La3O3Se (C2/m) was studied in r2SCAN+rVV10, where its V/N equals 21.1 Å3/atom.